Relaxed structures from a DFT study of Ca on Ga's site next to Fe on Ga's site in GaN (P63mc)

They can include metastable forms and reference structures, such as a clean host or a free molecule. Learned potentials proposed many of the starting structures, and made any amorphous part.

A periodic cell (CaFeGa148N150, charge +1, net moment 5 μB), relaxed in HSE06:
300
Lattice="15.9242 0 0 -7.9621 13.7908 0 0 0 15.534" pbc="T T T"
Ga -1.608 4.558 0.002
Ga 1.594 4.583 -0.001
Ga -4.82 10.121 0.002
Ca 1.515 10.069 0.014
Ga -3.197 12.881 -0.001
N 9.553 1.839 1.949
N 7.96 4.597 1.95
N 3.188 7.349 1.95
N -0.003 7.36 1.928
N 6.369 7.355 1.949
N -1.591 10.109 1.928
N 4.784 10.114 1.949
N -0.004 12.878 1.95
N 3.189 12.878 1.949
N 0.001 1.838 1.951
N 3.182 1.838 1.951
N 6.362 1.842 1.952
N 12.745 1.842 1.952
N -1.592 4.591 1.953
N 1.59 4.598 1.952
N 4.775 4.59 1.952
N 11.147 4.597 1.951
N -3.187 7.355 1.95
N 9.554 7.356 1.951
N -4.783 10.117 1.953
N 7.967 10.117 1.952
N -6.371 12.873 1.951
N -3.186 12.87 1.952
N 6.369 12.872 1.95
N 1.591 10.113 2.316
Ga 1.591 0.919 2.589
Ga 4.773 0.922 2.589
Ga 7.954 0.938 2.587
Ga 11.153 0.935 2.586
Ga 14.334 0.919 2.587
Ga 0 3.672 2.59
Ga 3.184 3.674 2.589
Ga 6.37 3.678 2.589
Ga 9.552 3.68 2.585
Ga 12.736 3.676 2.592
Ga -1.607 6.42 2.587
Ga 1.597 6.431 2.586
Ga 4.789 6.421 2.587
Ga 7.962 6.434 2.585
Ga 11.14 6.432 2.588
Ga 3.278 9.144 2.645
Ga -3.206 9.19 2.587
Ga 6.386 9.193 2.586
Ga 9.551 9.192 2.592
Ga -4.782 11.956 2.59
Ga -1.595 11.959 2.586
Ga 4.781 11.955 2.587
Ga 7.962 11.955 2.587
Ga 1.595 12.059 2.645
Ga -0.09 9.143 2.66
N 1.592 0.92 4.54
N 4.776 0.92 4.54
N 7.96 0.921 4.54
N 11.148 0.922 4.539
N 14.332 0.921 4.54
N -0.001 3.678 4.541
N 3.184 3.678 4.54
N 6.37 3.679 4.54
N 9.554 3.679 4.538
N 12.738 3.68 4.542
N -1.591 6.436 4.538
N 1.589 6.438 4.539
N 4.777 6.434 4.54
N 7.962 6.436 4.538
N 11.148 6.437 4.54
N -3.184 9.196 4.538
N 6.372 9.194 4.539
N 9.555 9.193 4.542
N -1.592 11.949 4.539
N -4.778 11.952 4.541
N 4.776 11.952 4.542
N 7.962 11.952 4.54
N -0.014 9.186 4.582
N 3.195 9.187 4.578
N 1.592 11.965 4.578
Ga 0 1.838 5.177
Ga 3.183 1.838 5.177
Ga 6.366 1.843 5.177
Ga 9.554 1.843 5.176
Ga 12.742 1.841 5.177
Ga -1.594 4.593 5.178
Ga 1.592 4.592 5.176
Ga 4.778 4.593 5.177
Ga 7.963 4.598 5.176
Ga 11.145 4.597 5.177
Ga -0.002 7.334 5.2
Ga 3.187 7.336 5.194
Ga -3.187 7.355 5.178
Ga 6.372 7.354 5.176
Ga 9.553 7.354 5.177
Ga -4.782 10.115 5.178
Ga -1.612 10.123 5.2
Ga 1.595 10.115 5.193
Ga 4.796 10.122 5.194
Ga 7.965 10.115 5.177
Ga -6.371 12.873 5.177
Ga -3.19 12.875 5.176
Ga -0.016 12.884 5.194
Ga 3.201 12.884 5.194
Ga 6.374 12.875 5.175
N 0 1.84 7.128
N 3.184 1.839 7.128
N 6.368 1.84 7.127
N 9.554 1.841 7.127
N 12.74 1.84 7.128
N -1.592 4.6 7.131
N 1.592 4.597 7.128
N 4.777 4.596 7.127
N 7.962 4.598 7.127
N 11.147 4.599 7.129
N -3.182 7.357 7.133
N 0 7.353 7.144
N 3.184 7.352 7.139
N 6.371 7.355 7.126
N 9.555 7.356 7.129
N -4.775 10.113 7.131
N -1.594 10.115 7.144
N 1.592 10.114 7.138
N 4.779 10.114 7.138
N 7.963 10.114 7.128
N -6.37 12.872 7.128
N -3.185 12.872 7.128
N -0.003 12.873 7.139
N 3.186 12.874 7.138
N 6.371 12.873 7.126
Ga 1.592 0.92 7.765
Ga 4.776 0.922 7.764
Ga 7.962 0.928 7.766
Ga 11.147 0.927 7.766
Ga 14.332 0.92 7.764
Ga 0 3.676 7.765
Ga 3.186 3.676 7.764
Ga 6.371 3.679 7.763
Ga 9.554 3.68 7.764
Ga 12.738 3.678 7.764
Ga -1.596 6.433 7.772
Ga 1.594 6.429 7.771
Ga 4.784 6.432 7.766
Ga 7.963 6.435 7.764
Ga 11.145 6.435 7.765
Ga -3.19 9.193 7.772
Ga 0 9.195 7.77
Ga 3.188 9.193 7.771
Ga 6.375 9.191 7.766
Ga 9.554 9.194 7.764
Ga -4.779 11.954 7.765
Ga -1.598 11.958 7.771
Ga 1.593 11.956 7.771
Ga 4.783 11.956 7.768
Ga 7.962 11.953 7.764
N 1.592 0.92 9.717
N 4.776 0.92 9.716
N 7.962 0.926 9.714
N 11.146 0.924 9.715
N 14.332 0.92 9.716
N 0 3.677 9.717
N 3.184 3.678 9.716
N 6.37 3.679 9.714
N 9.555 3.68 9.716
N 12.74 3.68 9.716
N -1.59 6.438 9.73
N 1.592 6.432 9.722
N 4.782 6.433 9.714
N 7.964 6.436 9.716
N 11.149 6.438 9.718
N -3.182 9.196 9.73
N 0.003 9.196 9.729
N 3.184 9.193 9.725
N 6.373 9.192 9.715
N 9.556 9.194 9.716
N -4.778 11.954 9.717
N -1.596 11.955 9.722
N 1.591 11.953 9.725
N 4.78 11.954 9.713
N 7.962 11.953 9.716
Ga 3.192 7.347 10.347
Ga 0.007 7.353 10.341
Ga -1.592 10.121 10.341
Ga 4.785 10.117 10.346
Ga -0.004 12.882 10.347
Ga 3.191 12.877 10.346
Ga -0.001 1.837 10.352
Ga 3.183 1.839 10.351
Ga 6.368 1.842 10.351
Ga 9.555 1.842 10.353
Ga 12.74 1.839 10.351
Ga -1.592 4.591 10.352
Ga 1.593 4.59 10.354
Ga 4.779 4.594 10.351
Ga 7.962 4.598 10.352
Ga 11.147 4.597 10.352
Ga -3.188 7.354 10.357
Ga 6.372 7.355 10.353
Ga 9.554 7.356 10.352
Ga -4.783 10.118 10.352
Ga 1.6 10.118 10.355
Ga 7.963 10.115 10.351
Ga -6.373 12.873 10.352
Ga -3.191 12.877 10.354
Ga 6.371 12.873 10.354
N -0.002 1.837 12.305
N 3.181 1.837 12.304
N 6.364 1.843 12.302
N 9.554 1.841 12.305
N 12.741 1.838 12.301
N -1.592 4.592 12.303
N 1.591 4.589 12.308
N 4.777 4.591 12.302
N 7.962 4.597 12.304
N 11.147 4.597 12.304
N 0.011 7.342 12.323
N 3.19 7.333 12.29
N -3.185 7.356 12.31
N 6.37 7.355 12.305
N 9.554 7.356 12.304
N -4.782 10.118 12.303
N -1.599 10.131 12.323
N 1.559 10.095 12.333
N 4.783 10.118 12.29
N 7.962 10.116 12.301
N -6.373 12.872 12.305
N -3.193 12.876 12.308
N -0.017 12.888 12.29
N 3.191 12.875 12.29
N 6.368 12.871 12.306
Ga 1.59 0.919 12.94
Ga 4.773 0.927 12.941
Ga 7.957 0.935 12.941
Ga 11.148 0.923 12.942
Ga 14.33 0.918 12.941
Ga -0.001 3.67 12.943
Ga 3.188 3.672 12.941
Ga 6.37 3.678 12.94
Ga 9.553 3.679 12.941
Ga 12.734 3.672 12.94
Ga -1.613 6.417 12.948
Ga 1.618 6.417 12.947
Ga 4.787 6.425 12.941
Ga 7.962 6.435 12.941
Ga 11.138 6.431 12.942
Ga -3.212 9.186 12.948
Fe -0.045 9.169 12.904
Ga 3.222 9.162 12.938
Ga 6.373 9.194 12.942
Ga 9.547 9.193 12.94
Ga -4.785 11.956 12.943
Ga -1.597 11.985 12.947
Ga 1.583 12.001 12.938
Ga 4.775 11.951 12.94
Ga 7.959 11.953 12.941
N -0.302 9.02 14.705
N 3.349 9.094 14.838
N 1.587 12.145 14.838
N 1.591 0.919 14.893
N 4.772 0.922 14.895
N 14.333 0.92 14.895
N 7.939 0.962 14.892
N 11.162 0.956 14.892
N -0.001 3.672 14.897
N 3.183 3.673 14.895
N 6.37 3.678 14.892
N 9.551 3.682 14.893
N 12.73 3.672 14.891
N -1.642 6.379 14.893
N 1.591 6.433 14.901
N 4.802 6.396 14.892
N 7.963 6.431 14.893
N 11.133 6.428 14.894
N -3.259 9.181 14.893
N 6.408 9.19 14.892
N 9.544 9.19 14.891
N -4.783 11.955 14.897
N -1.596 11.953 14.901
N 4.776 11.952 14.897
N 7.963 11.955 14.895
Ga 0.001 1.832 15.531
Ga 3.179 1.836 15.532
Ga 9.553 1.846 15.524
Ga 12.746 1.844 15.531
Ga 6.356 1.854 15.532
Ga 4.783 4.579 15.532
Ga 7.96 4.596 15.529
Ga 11.141 4.592 15.53
Ga -3.211 7.341 15.531
Ga -0.055 7.256 15.507
Ga 3.229 7.326 15.517
Ga 6.375 7.352 15.524
Ga 9.546 7.353 15.53
Ga -1.707 10.116 15.507
Ga 4.812 10.098 15.512
Ga 7.969 10.117 15.531
Ga -6.376 12.876 15.531
Ga -0.004 12.925 15.517
Ga 3.189 12.91 15.512
Ga 6.368 12.871 15.528

A periodic cell (CaFeGa148N150, net moment 4 μB), relaxed in HSE06:
300
Lattice="15.9242 0 0 -7.9621 13.7908 0 0 0 15.534" pbc="T T T"
Ga 0.001 1.834 0
Ga 3.18 1.837 0.001
Ga 12.746 1.846 0.003
Ga 6.358 1.854 0.004
Ga -1.607 4.562 0.007
Ga 1.595 4.589 0.002
Ga 4.784 4.58 0.004
Ga 11.141 4.592 -0.001
Ga -3.208 7.343 0.001
Ga 9.547 7.354 -0.001
Ga -4.816 10.12 0.007
Ga 7.971 10.117 0.003
Ga -6.374 12.876 0
Ga -3.192 12.879 0.002
N -0.007 7.36 1.934
N -1.592 10.106 1.934
N 0 1.839 1.953
N 3.183 1.838 1.953
N 6.365 1.841 1.957
N 9.553 1.84 1.95
N 12.742 1.842 1.956
N -1.594 4.593 1.957
N 1.59 4.598 1.953
N 4.776 4.593 1.957
N 7.96 4.597 1.952
N 11.146 4.597 1.953
N -3.188 7.354 1.952
N 3.188 7.353 1.953
N 6.369 7.355 1.95
N 9.553 7.356 1.953
N -4.782 10.115 1.957
N 4.78 10.112 1.952
N 7.965 10.115 1.956
N -6.37 12.873 1.953
N -3.186 12.87 1.953
N -0.001 12.877 1.953
N 3.184 12.876 1.952
N 6.369 12.872 1.952
N 1.586 10.111 2.155
Ga 1.591 0.92 2.59
Ga 4.776 0.92 2.59
Ga 7.961 0.922 2.589
Ga 11.147 0.919 2.587
Ga 14.331 0.918 2.588
Ga 0 3.676 2.591
Ga 3.184 3.677 2.59
Ga 6.369 3.678 2.592
Ga 9.552 3.676 2.586
Ga 12.736 3.676 2.594
Ga -1.598 6.433 2.59
Ga 1.596 6.442 2.583
Ga 4.778 6.435 2.589
Ga 7.959 6.436 2.586
Ga 11.142 6.434 2.59
Ga -3.191 9.192 2.59
Ga -0.001 9.195 2.634
Ga 3.186 9.196 2.618
Ga 6.368 9.195 2.587
Ga 9.551 9.193 2.594
Ga 4.772 11.95 2.583
Ga -4.78 11.954 2.591
Ga -1.586 11.954 2.583
Ga 1.594 11.954 2.618
Ga 7.96 11.953 2.588
N 1.592 0.92 4.542
N 4.775 0.92 4.542
N 7.959 0.924 4.543
N 11.148 0.925 4.542
N 14.332 0.921 4.541
N -0.001 3.678 4.543
N 3.183 3.677 4.542
N 6.37 3.679 4.543
N 9.554 3.68 4.54
N 12.738 3.68 4.545
N -1.594 6.434 4.542
N 1.589 6.439 4.54
N 4.778 6.432 4.543
N 7.963 6.436 4.54
N 11.147 6.437 4.543
N -3.188 9.195 4.542
N 6.374 9.194 4.542
N 9.555 9.193 4.545
N -1.593 11.949 4.54
N -4.778 11.953 4.543
N 4.776 11.952 4.542
N 7.963 11.953 4.541
N -0.023 9.182 4.581
N 3.203 9.183 4.576
N 1.591 11.974 4.576
Ga -0.001 1.838 5.177
Ga 3.183 1.839 5.177
Ga 6.368 1.841 5.176
Ga 9.554 1.84 5.174
Ga 12.74 1.84 5.176
Ga -1.594 4.596 5.178
Ga 1.592 4.598 5.174
Ga 4.777 4.596 5.176
Ga 7.962 4.598 5.176
Ga 11.145 4.597 5.177
Ga -0.004 7.348 5.192
Ga -3.186 7.355 5.177
Ga 3.188 7.351 5.185
Ga 6.37 7.356 5.174
Ga 9.553 7.355 5.177
Ga -4.78 10.114 5.178
Ga -1.601 10.115 5.192
Ga 1.594 10.115 5.156
Ga 4.784 10.114 5.185
Ga 7.962 10.115 5.176
Ga -6.371 12.872 5.177
Ga -3.185 12.872 5.174
Ga -0.003 12.878 5.185
Ga 3.188 12.878 5.185
Ga 6.369 12.872 5.173
N 0 1.84 7.13
N 3.184 1.839 7.13
N 6.367 1.841 7.128
N 9.554 1.842 7.127
N 12.741 1.841 7.129
N -1.592 4.599 7.132
N 1.592 4.596 7.128
N 4.777 4.595 7.128
N 7.962 4.598 7.129
N 11.147 4.599 7.13
N -3.184 7.356 7.134
N -0.001 7.351 7.144
N 3.184 7.35 7.139
N 6.372 7.355 7.127
N 9.555 7.355 7.13
N -4.777 10.114 7.132
N -1.597 10.116 7.144
N 1.592 10.114 7.127
N 4.782 10.115 7.138
N 7.964 10.115 7.129
N -6.37 12.873 7.13
N -3.187 12.873 7.128
N -0.005 12.875 7.139
N 3.188 12.876 7.138
N 6.373 12.874 7.126
Ga 1.592 0.92 7.765
Ga 4.776 0.921 7.763
Ga 7.962 0.926 7.762
Ga 11.147 0.924 7.763
Ga 14.332 0.92 7.764
Ga 0 3.677 7.764
Ga 3.185 3.677 7.763
Ga 6.37 3.679 7.763
Ga 9.554 3.679 7.765
Ga 12.738 3.678 7.764
Ga -1.594 6.434 7.769
Ga 1.594 6.43 7.765
Ga 4.782 6.434 7.762
Ga 7.962 6.436 7.765
Ga 11.145 6.436 7.766
Ga -3.188 9.194 7.769
Ga 0.004 9.197 7.76
Ga 3.184 9.196 7.76
Ga 6.373 9.193 7.763
Ga 9.553 9.194 7.764
Ga -4.779 11.954 7.764
Ga -1.597 11.957 7.765
Ga 1.593 11.951 7.76
Ga 4.782 11.956 7.761
Ga 7.962 11.953 7.764
N 1.592 0.92 9.718
N 4.776 0.921 9.717
N 7.962 0.928 9.712
N 11.147 0.927 9.712
N 14.332 0.92 9.716
N 0 3.677 9.718
N 3.185 3.678 9.717
N 6.37 3.679 9.715
N 9.555 3.68 9.718
N 12.739 3.68 9.717
N -1.592 6.437 9.727
N 1.591 6.431 9.718
N 4.784 6.432 9.712
N 7.964 6.436 9.718
N 11.148 6.437 9.72
N -3.185 9.195 9.727
N 0.003 9.197 9.726
N 3.184 9.194 9.72
N 6.375 9.191 9.712
N 9.556 9.194 9.717
N -4.778 11.954 9.718
N -1.598 11.955 9.718
N 1.591 11.953 9.72
N 4.783 11.956 9.708
N 7.962 11.953 9.716
Ga 3.191 7.347 10.339
Ga 0.006 7.353 10.336
Ga -1.593 10.121 10.336
Ga 4.786 10.118 10.338
Ga -0.005 12.882 10.339
Ga 3.193 12.878 10.338
Ga -0.001 1.838 10.354
Ga 3.184 1.839 10.353
Ga 6.368 1.842 10.352
Ga 9.555 1.841 10.354
Ga 12.74 1.839 10.351
Ga -1.592 4.592 10.353
Ga 1.593 4.592 10.355
Ga 4.779 4.596 10.352
Ga 7.962 4.598 10.353
Ga 11.146 4.597 10.353
Ga -3.188 7.354 10.357
Ga 6.371 7.356 10.354
Ga 9.553 7.356 10.353
Ga -4.782 10.117 10.353
Ga 1.6 10.119 10.357
Ga 7.962 10.115 10.351
Ga -6.372 12.872 10.354
Ga -3.19 12.876 10.355
Ga 6.37 12.873 10.354
N -0.001 1.838 12.307
N 3.182 1.838 12.306
N 6.364 1.843 12.302
N 9.555 1.84 12.306
N 12.742 1.84 12.302
N -1.592 4.591 12.304
N 1.592 4.589 12.309
N 4.777 4.591 12.302
N 7.962 4.598 12.306
N 11.147 4.597 12.306
N 0.007 7.336 12.314
N 3.19 7.328 12.28
N -3.186 7.356 12.311
N 6.37 7.356 12.306
N 9.554 7.357 12.306
N -4.783 10.118 12.304
N -1.606 10.131 12.314
N 1.564 10.098 12.339
N 4.791 10.122 12.279
N 7.964 10.116 12.302
N -6.372 12.872 12.307
N -3.193 12.876 12.309
N -0.021 12.89 12.28
N 3.199 12.88 12.279
N 6.371 12.873 12.306
Ga 1.59 0.919 12.943
Ga 4.775 0.926 12.943
Ga 7.957 0.932 12.945
Ga 11.149 0.922 12.945
Ga 14.331 0.918 12.944
Ga -0.001 3.672 12.946
Ga 3.188 3.673 12.943
Ga 6.369 3.678 12.943
Ga 9.553 3.678 12.944
Ga 12.735 3.672 12.943
Ga 1.616 6.421 12.947
Ga 4.785 6.426 12.945
Ga 7.961 6.435 12.944
Ga 11.139 6.432 12.945
Fe -0.049 9.167 12.895
Ga 3.236 9.158 12.927
Ga 6.373 9.196 12.945
Ga 9.547 9.194 12.943
Ga -4.783 11.956 12.946
Ga -1.594 11.981 12.947
Ga 1.586 12.016 12.927
Ga 4.775 11.951 12.941
Ga 7.96 11.953 12.944
Ga -1.611 6.418 12.95
Ga -3.211 9.188 12.95
N -0.321 9.009 14.691
N 3.39 9.074 14.812
N 1.59 12.191 14.812
N 1.592 0.92 14.895
N 4.772 0.922 14.897
N 14.335 0.921 14.897
N 7.936 0.966 14.893
N 11.167 0.962 14.893
N 0 3.673 14.899
N 3.184 3.673 14.897
N 6.37 3.678 14.894
N 9.551 3.683 14.895
N 12.732 3.674 14.894
N -1.64 6.38 14.894
N 1.592 6.436 14.898
N 4.804 6.391 14.893
N 7.964 6.432 14.895
N 11.134 6.429 14.896
N -3.258 9.182 14.894
N 6.416 9.191 14.893
N 9.547 9.19 14.894
N -4.782 11.955 14.899
N -1.593 11.952 14.898
N 4.777 11.953 14.894
N 7.964 11.955 14.897
Ga 9.554 1.843 15.527
Ga 7.96 4.596 15.532
Ga -0.052 7.259 15.523
Ga 3.231 7.331 15.528
Ga 6.372 7.354 15.527
Ga -1.703 10.117 15.523
Ca 1.534 10.08 15.453
Ga 4.813 10.097 15.523
Ga 0.001 12.924 15.529
Ga 3.188 12.912 15.523
Ga 6.366 12.87 15.531

A periodic cell (CaFeGa148N150, charge -1, net moment 5 μB), relaxed in HSE06:
300
Lattice="15.9242 0 0 -7.9621 13.7908 0 0 0 15.534" pbc="T T T"
Ga 6.377 1.836 0.002
Ga 9.551 1.838 0
Ga 12.727 1.837 0.002
Ga -1.597 4.608 0.002
Ga 4.777 4.602 0.001
Ga 7.961 4.597 0.001
Ga 11.145 4.597 0
Ga -3.186 7.357 0
Ga -0.001 7.355 -0.001
Ga 3.187 7.357 0
Ga 6.369 7.355 0
Ga 9.553 7.355 0.001
Ga -4.772 10.108 0.002
Ga -1.592 10.112 0
Ga 4.776 10.11 0
Ga 7.957 10.11 0.001
Ga 0.001 12.871 0
Ga 3.184 12.871 -0.001
N -0.258 1.987 1.836
N 3.418 1.972 1.864
N 4.809 4.646 1.95
N -6.369 12.602 1.864
N 6.428 1.842 1.951
N 9.553 1.841 1.951
N 12.677 1.843 1.951
N -1.628 4.648 1.951
N 1.592 4.597 1.952
N 7.967 4.601 1.952
N 11.139 4.601 1.952
N 9.553 7.348 1.952
N -3.188 7.354 1.951
N 0.001 7.36 1.954
N 3.184 7.36 1.954
N 6.371 7.354 1.951
N -4.751 10.06 1.951
N -1.587 10.111 1.954
N 1.592 10.113 1.951
N 4.772 10.111 1.954
N 7.935 10.06 1.95
N -3.184 12.87 1.951
N 0.004 12.867 1.954
N 3.181 12.867 1.954
N 6.369 12.87 1.952
Ca 1.576 0.928 2.514
Ga 4.822 0.939 2.578
Ga 7.98 0.915 2.593
Ga 11.125 0.915 2.593
Ga 14.275 0.937 2.577
Ga -0.044 3.717 2.577
Ga 3.227 3.705 2.577
Ga 6.373 3.679 2.581
Ga 9.553 3.677 2.587
Ga 12.733 3.681 2.582
Ga 1.593 6.434 2.587
Ga 7.961 6.436 2.586
Ga 11.146 6.436 2.587
Ga -1.601 6.456 2.593
Ga 4.784 6.453 2.592
Ga -3.173 9.18 2.593
Ga 0.003 9.195 2.588
Ga 3.181 9.195 2.589
Ga 6.357 9.179 2.592
Ga 9.554 9.189 2.581
Ga -4.773 11.902 2.578
Ga 1.592 11.948 2.588
Ga 7.959 11.9 2.577
Ga -1.595 11.953 2.586
Ga 4.779 11.952 2.587
N 4.783 0.92 4.543
N 7.967 0.917 4.547
N 11.141 0.917 4.547
N 14.325 0.92 4.541
N -0.005 3.682 4.541
N 3.189 3.682 4.543
N 6.37 3.678 4.54
N 9.554 3.677 4.542
N 12.737 3.678 4.541
N -1.594 6.441 4.547
N 1.592 6.437 4.542
N 4.778 6.441 4.547
N 7.961 6.436 4.542
N 11.147 6.436 4.542
N -3.181 9.19 4.547
N 0.001 9.194 4.543
N 3.183 9.194 4.543
N 6.365 9.19 4.547
N 9.554 9.192 4.54
N -4.776 11.945 4.543
N 1.592 11.95 4.543
N 7.96 11.945 4.543
N -1.592 11.951 4.542
N 4.776 11.951 4.542
N 1.59 0.92 4.761
Ga -0.004 1.84 5.21
Ga 3.187 1.839 5.208
Ga 6.37 1.837 5.176
Ga 9.553 1.839 5.181
Ga 12.737 1.838 5.177
Ga -1.593 4.598 5.177
Ga 1.593 4.591 5.172
Ga 4.776 4.597 5.176
Ga 7.961 4.596 5.174
Ga 11.146 4.597 5.175
Ga -3.186 7.355 5.181
Ga 0.001 7.355 5.177
Ga 3.183 7.355 5.177
Ga 6.37 7.354 5.181
Ga 9.554 7.356 5.174
Ga -4.777 10.113 5.176
Ga -1.592 10.114 5.177
Ga 1.592 10.113 5.178
Ga 4.776 10.114 5.177
Ga 7.961 10.113 5.176
Ga -6.37 12.869 5.208
Ga -3.19 12.874 5.172
Ga -0.001 12.87 5.177
Ga 3.185 12.87 5.177
Ga 6.375 12.873 5.172
N 6.375 1.839 7.132
N 9.554 1.84 7.133
N 12.733 1.839 7.132
N -1.596 4.601 7.132
N 1.592 4.596 7.133
N 4.78 4.601 7.132
N 7.963 4.597 7.129
N 11.145 4.597 7.129
N -3.187 7.354 7.133
N 0 7.356 7.131
N 3.184 7.356 7.131
N 6.37 7.354 7.133
N 9.554 7.353 7.129
N -4.775 10.108 7.132
N -1.591 10.112 7.131
N 1.592 10.113 7.132
N 4.775 10.112 7.131
N 7.959 10.108 7.132
N -3.185 12.871 7.133
N 0.001 12.87 7.131
N 3.183 12.87 7.131
N 6.369 12.871 7.133
N -0.023 1.851 7.168
N 3.206 1.851 7.167
N -6.37 12.846 7.167
Ga 1.592 0.919 7.74
Ga 4.783 0.919 7.776
Ga 7.963 0.919 7.765
Ga 11.145 0.919 7.765
Ga 14.325 0.919 7.777
Ga -0.004 3.683 7.777
Ga 3.188 3.682 7.776
Ga 6.37 3.678 7.764
Ga 9.554 3.678 7.766
Ga 12.738 3.678 7.763
Ga -1.593 6.437 7.765
Ga 1.592 6.435 7.763
Ga 4.777 6.437 7.765
Ga 7.962 6.435 7.766
Ga 11.145 6.435 7.766
Ga -3.184 9.193 7.765
Ga 0 9.194 7.767
Ga 3.184 9.194 7.766
Ga 6.368 9.192 7.765
Ga 9.554 9.193 7.764
Ga -4.775 11.946 7.776
Ga 7.959 11.946 7.776
Ga -1.594 11.952 7.763
Ga 1.592 11.951 7.766
Ga 4.777 11.952 7.763
N 1.592 0.919 9.712
N 4.782 0.918 9.728
N 7.964 0.918 9.718
N 11.144 0.918 9.718
N 14.327 0.918 9.729
N -0.002 3.682 9.729
N 3.186 3.682 9.728
N 6.371 3.679 9.716
N 9.554 3.678 9.719
N 12.736 3.679 9.716
N -1.593 6.438 9.718
N 1.592 6.44 9.715
N 4.777 6.437 9.718
N 7.962 6.435 9.719
N 11.146 6.435 9.719
N -3.183 9.192 9.718
N 0 9.194 9.719
N 3.184 9.194 9.719
N 6.367 9.192 9.718
N 9.554 9.191 9.716
N -4.774 11.948 9.728
N -1.589 11.949 9.716
N 4.773 11.949 9.715
N 7.958 11.948 9.728
N 1.592 11.951 9.719
Ga 0.005 1.835 10.356
Ga 3.18 1.836 10.353
Ga 6.372 1.84 10.354
Ga 9.554 1.838 10.354
Ga 12.735 1.841 10.353
Ga -1.597 4.599 10.353
Ga 1.593 4.602 10.353
Ga 4.78 4.598 10.354
Ga 7.962 4.597 10.356
Ga 11.146 4.597 10.356
Ga -3.185 7.355 10.354
Ga 0 7.355 10.355
Ga 3.184 7.355 10.354
Ga 6.369 7.355 10.354
Ga 9.554 7.355 10.356
Ga -4.778 10.109 10.354
Ga -1.592 10.113 10.354
Ga 1.592 10.113 10.356
Ga 4.776 10.113 10.354
Ga 7.962 10.109 10.354
Ga -6.37 12.876 10.353
Ga -3.181 12.868 10.353
Ga 0 12.87 10.354
Ga 3.184 12.871 10.355
Ga 6.365 12.868 10.353
N 0.003 1.837 12.315
N 3.184 1.838 12.309
N 6.376 1.842 12.302
N 9.554 1.84 12.305
N 12.731 1.843 12.301
N -1.601 4.601 12.301
N 1.594 4.605 12.297
N 4.783 4.6 12.302
N 7.962 4.597 12.308
N 11.145 4.598 12.308
N -3.186 7.354 12.305
N 0 7.355 12.307
N 3.185 7.356 12.306
N 6.37 7.354 12.305
N 9.554 7.354 12.308
N -4.777 10.105 12.302
N -1.592 10.112 12.306
N 1.592 10.113 12.308
N 4.776 10.112 12.306
N 7.962 10.105 12.302
N -6.37 12.872 12.309
N -3.178 12.867 12.298
N 0.001 12.87 12.306
N 3.184 12.871 12.307
N 6.363 12.865 12.297
Ga 4.784 0.916 12.931
Ga 7.963 0.919 12.943
Ga 11.145 0.919 12.944
Ga 14.321 0.914 12.929
Ga -0.001 3.689 12.929
Ga 3.185 3.684 12.931
Ga 6.369 3.677 12.946
Ga 9.554 3.677 12.945
Ga 12.738 3.678 12.946
Ga -1.594 6.437 12.944
Ga 1.592 6.437 12.947
Ga 4.777 6.436 12.943
Ga 7.961 6.435 12.945
Ga 11.146 6.436 12.945
Ga -3.185 9.193 12.943
Ga -0.001 9.193 12.945
Ga 3.185 9.193 12.945
Ga 6.369 9.193 12.943
Ga 9.554 9.193 12.946
Ga -4.771 11.947 12.931
Ga 7.956 11.948 12.931
Ga -1.592 11.951 12.946
Ga 1.592 11.952 12.945
Ga 4.776 11.95 12.947
Ga 1.597 0.916 12.976
N 1.618 0.904 14.941
N 4.808 0.908 14.868
N 7.967 0.916 14.892
N 11.134 0.917 14.893
N 14.281 0.896 14.864
N -0.005 3.732 14.864
N 3.188 3.702 14.869
N 6.37 3.678 14.897
N 9.553 3.678 14.897
N 12.736 3.679 14.897
N -1.597 6.447 14.893
N 1.595 6.446 14.898
N 4.778 6.441 14.893
N 7.961 6.436 14.896
N 11.145 6.436 14.897
N -3.18 9.19 14.892
N 0.001 9.194 14.897
N 3.183 9.194 14.896
N 6.365 9.189 14.893
N 9.554 9.192 14.897
N -4.752 11.93 14.868
N -1.587 11.948 14.897
N 4.769 11.944 14.898
N 7.942 11.936 14.869
N 1.592 11.95 14.897
Fe -0.049 1.866 15.495
Ga 3.237 1.862 15.516
Ga 1.595 4.599 15.529
Ga 1.592 10.113 15.532
Ga -6.364 12.814 15.516
Ga -3.186 12.871 15.529
Ga 6.368 12.867 15.529
